DFT results

According to DFT (r2SCAN), the (010) face of monoclinic Ti4MoBi (space group C2/m, no. 12) (5.1-Å-thick slab) has a nearest-neighbor distance averaged over all atoms of 2.674 Å, a slab thickness between the outermost nuclei of 4.350 Å and a shortest interatomic distance of 2.561 Å.
At the TM level, In substituting for Mg in MgZrRh (space group P4/nmm) (1 in 18) shows an electronic density of states near the Fermi level (within about 0.4 eV) of 0.610 states/eV per atom.
At the MACE-MPA-0+D3(BJ) (machine-learned potential) level, a neutral P vacancy (site 1 of 3) in In2PSb (space group P3m1) (36-atom cell, from the pure elements) shows a ΔE_f of 1.33 eV.
According to r2SCAN+SOC, the (010) surface of Na6CdGe2 (space group C2/m) (7.8 Å film) has a work function Φ of 3.08 eV.
According to PBEsol+DMFT, NaLiMnS2 (space group P1) has a max. long-lived d moment (PM state) of 4.752 μ_B and a max. instantaneous d moment of 4.778 μ_B.
According to optB86b-vdW, YTaAl (space group P4/nmm) (remark: doubtful: it includes the strain energy of another functional's geometry) has a formation energy of -0.21 eV/atom.
According to SOGGA, AgAu3Hg4SeS3 (space group P1) has a m_e* of 0.20 m₀.
At the MACE-MPA-0 (machine-learned potential) level, the (110) face of monoclinic Sc8FeCu2 (space group C2/m, no. 12) (8.9-Å-thick slab) shows a surface energy σ of 1.28 J m⁻².